Simulation summary

Calculations on an I_Se center (site 2 of 3) in Pt2Se6Zr in P-3m1 (1 in 24) with GFN1-xTB (tight binding) yield a D(E) averaged from about 0.4 eV below to about 0.4 eV above E_F of 0.703 states/eV per atom.